r²SCAN run on LiPr4AgO8 in Cmmm (remark: 4f moments left out) finished: magnetic moment = 0.00 μB per atom
r²SCAN run on Na4LiCu5O6F2 in P21/m finished: volume = 11.3 Å³ per atom